Relaxed structures from a DFT study of the aqueous equilibrium [Hg(C3H3O4)(OH)(H2O)2] + C3H2O4²⁻ ⇌ [Hg(C3H2O4)2(H2O)2]²⁻ + H2O; ligand, in any protonation state: malonate

They can include metastable forms and fragments. Learned potentials proposed many of the starting structures.

A dissolved species (6 C, 8 H, 1 Hg and 10 O atoms, charge -2, singlet), relaxed in B3LYP-D4 in a continuum of water:
25
pbc="F F F"
Hg 0.635 -0.059 0.122
O -1.34 -0.725 0.659
C -2.347 -0.349 -0.059
O -2.267 0.04 -1.238
C -3.677 -0.353 0.658
C -3.926 0.961 1.434
O -3.003 1.825 1.485
O -5.053 1.08 1.973
H -4.496 -0.485 -0.063
H -3.719 -1.178 1.385
O 2.106 -1.599 1.216
C 3.285 -1.773 0.757
O 4.156 -2.461 1.329
C 3.643 -1.112 -0.585
C 3.6 0.414 -0.559
O 2.464 1.004 -0.36
O 4.641 1.063 -0.738
H 2.911 -1.458 -1.333
H 4.644 -1.431 -0.893
O 0.118 -0.475 -2.442
O -0.363 2.187 0.975
H -0.324 2.816 0.239
H 0.447 0.313 -2.903
H -1.33 2.005 1.109
H -0.805 -0.25 -2.166

A dissolved species (6 C, 6 H, 1 Hg and 9 O atoms, charge -2, singlet), relaxed in B3LYP-D4 in a continuum of water:
22
pbc="F F F"
Hg 0.973 0.384 -0.448
O 1.03 -2.582 -0.489
C 0.101 -2.239 -1.229
O -0.095 -1.011 -1.617
C -0.955 -3.216 -1.689
C -2.168 -3.236 -0.729
O -3.072 -4.063 -1
O -2.182 -2.44 0.254
H -1.324 -2.948 -2.69
H -0.536 -4.231 -1.733
O 2.478 1.375 0.68
C 2.3 2.525 1.264
O 3.239 3.097 1.829
C 0.912 3.152 1.258
C 0.403 3.544 -0.142
O 0.227 2.61 -0.993
O 0.171 4.749 -0.371
H 0.203 2.416 1.674
H 0.925 4.037 1.903
O -0.882 -0.269 1.284
H -1.301 -1.078 0.892
H -0.447 -0.576 2.093

A dissolved species (6 C, 12 H, 1 Hg and 12 O atoms, charge -2, singlet), relaxed in B3LYP-D4 in a continuum of water:
31
pbc="F F F"
Hg -0.22 0.286 0.643
O 5.73 -0.276 -0.701
C 4.575 -0.008 -0.285
O 3.97 -0.652 0.622
C 3.87 1.194 -0.95
C 2.534 1.51 -0.309
O 1.527 0.86 -0.751
O 2.494 2.344 0.629
H 3.734 0.945 -2.014
H 4.544 2.06 -0.884
O -4.241 -1.645 -3.539
C -3.585 -1.269 -2.536
O -3.382 -0.058 -2.223
C -2.995 -2.384 -1.647
C -2.308 -1.841 -0.411
O -1.087 -1.492 -0.548
O -2.972 -1.725 0.65
H -2.279 -2.949 -2.263
H -3.814 -3.061 -1.366
O -1.693 -0.358 2.493
O 0.187 2.355 1.889
O -2.072 1.518 -0.498
O 1.613 -0.892 1.874
H -2.718 1.757 0.183
H -2.27 -0.91 1.884
H 1.725 -0.447 2.728
H 0.339 2.123 2.819
H 1.099 2.459 1.481
H -2.228 0.414 2.737
H 2.464 -0.724 1.38
H -2.544 0.866 -1.088

A dissolved species (6 C, 4 H, 1 Hg and 8 O atoms, charge -2, singlet), relaxed in B3LYP-D4 in a continuum of water:
19
pbc="F F F"
Hg -0.289 -0.812 0.767
O 1.758 -0.583 -0.398
C 1.869 -1.07 -1.574
O 2.936 -1.081 -2.219
C 0.608 -1.653 -2.236
C 0.013 -2.853 -1.503
O -0.466 -2.686 -0.31
O -0.018 -3.961 -2.058
H 0.841 -1.949 -3.264
H -0.155 -0.857 -2.257
O -1.598 1.003 -0.002
C -1.476 2.144 0.562
O -2.194 3.127 0.29
C -0.369 2.314 1.616
C -0.535 1.426 2.847
O -0.456 0.139 2.707
O -0.726 1.941 3.957
H -0.332 3.359 1.939
H 0.589 2.053 1.136

A dissolved species with 12 outer waters (6 C, 30 H, 1 Hg and 21 O atoms, charge -2, singlet), relaxed in B3LYP-D4 in a continuum of water:
58
pbc="F F F"
Hg -0.393 -0.073 -1.022
O 0.526 -2.67 -0.201
C -0.496 -2.94 -0.863
O -1.099 -2.081 -1.609
C -1.16 -4.298 -0.775
C -2.387 -4.267 0.152
O -3.178 -5.25 0.076
O -2.532 -3.304 0.954
H -1.479 -4.635 -1.77
H -0.459 -5.041 -0.367
O 1.142 0.803 0.452
C 1.013 1.908 1.074
O 1.927 2.397 1.779
C -0.317 2.653 0.969
C -0.658 3.045 -0.467
O -1.041 2.128 -1.271
O -0.557 4.244 -0.809
H -1.1 1.973 1.336
H -0.286 3.547 1.597
O -2.146 -0.491 0.818
H -2.275 -1.465 0.804
H -1.652 -0.323 1.655
O 3.573 -0.383 0.066
H 4.132 0.224 0.6
H 2.666 -0.039 0.251
O 0.52 4.968 -3.258
H 0.13 4.742 -2.38
H 1.471 5.052 -3.091
O -5.318 -5.271 1.768
H -5.789 -6.088 1.549
H -4.538 -5.258 1.157
O 1.833 4.882 2.885
H 2.76 5.146 2.977
H 1.865 3.969 2.502
O -0.62 -0.304 3.136
H -0.409 -1.265 3.02
H -1.147 -0.261 3.948
O -2.844 -7.273 -1.718
H -3.528 -7.916 -1.48
H -2.956 -6.536 -1.065
O 0.873 0.127 -3.151
H 1.829 0.271 -2.933
H 0.542 0.976 -3.531
O -0.202 -2.945 2.517
H 0.331 -2.883 1.698
H -1.095 -3.113 2.146
O 0.51 6.251 0.81
H 0.986 5.8 1.542
H 0.132 5.519 0.274
O -0.459 2.417 -3.94
H 0.001 3.283 -3.928
H -0.82 2.365 -3.024
O 3.528 0.383 -2.543
H 3.615 0.118 -1.589
H 3.818 1.307 -2.572
O 4.563 1.622 1.757
H 5.037 2.343 1.316
H 3.617 1.91 1.771

A dissolved species with 12 outer waters (6 C, 32 H, 1 Hg and 22 O atoms, charge -2, singlet), relaxed in B3LYP-D4 in a continuum of water:
61
pbc="F F F"
Hg 0.536 -1.104 -0.343
O -1.484 -1.582 0.261
C -2.463 -1.163 -0.472
O -2.373 -0.846 -1.67
C -3.783 -1.015 0.259
C -3.904 0.358 0.932
O -2.968 1.188 0.819
O -4.974 0.578 1.576
H -4.622 -1.123 -0.444
H -3.889 -1.782 1.04
O 2.087 -2.829 -0.772
C 3.256 -2.565 -1.203
O 4.205 -3.386 -1.15
C 3.512 -1.198 -1.828
C 3.412 -0.024 -0.857
O 2.422 0.044 -0.053
O 4.289 0.867 -0.895
H 2.737 -1.028 -2.594
H 4.491 -1.182 -2.314
O 0.128 -0.399 -2.733
O -0.328 1.323 0.187
H -0.199 1.72 -0.702
H 0.314 0.566 -2.663
H -1.3 1.247 0.335
H -0.834 -0.496 -2.546
O 2.727 3.248 -0.814
H 2.258 3.284 0.054
H 3.34 2.484 -0.743
O 6.787 -2.707 -1.71
H 5.841 -2.95 -1.546
H 6.966 -3.002 -2.616
O -0.787 5.086 1.953
H -1.027 5.531 1.126
H -1.546 4.479 2.148
O -2.711 3.271 2.576
H -2.753 2.524 1.931
H -3.66 3.424 2.771
O 4.164 -5.887 -0.032
H 4.167 -4.995 -0.462
H 4.218 -6.517 -0.766
O 1.213 3.174 1.518
H 0.584 3.918 1.67
H 0.639 2.464 1.145
O 0.616 2.287 -2.239
H 1.422 2.668 -1.797
H 0.232 3.004 -2.764
O -7.366 -0.403 0.547
H -8.037 -0.106 1.179
H -6.516 -0.073 0.917
O -5.507 2.974 2.787
H -5.325 2.121 2.315
H -6.02 3.502 2.157
O -5.704 -1.185 3.616
H -6.353 -1.788 3.225
H -5.444 -0.595 2.874
O 1.518 -5.132 0.672
H 1.662 -4.298 0.171
H 2.37 -5.596 0.537
O 6.91 0.107 -1.57
H 6.865 -0.873 -1.629
H 5.99 0.383 -1.369
